Si3N4, (0001) film, about 7 Å thick, with Sb for the outermost N | PW91 | ionization energy 5.26 eV
TaMo3N4 in #164, (10-10)-oriented surface, 4.9 Å film | r2SCAN | work function Φ 4.30 eV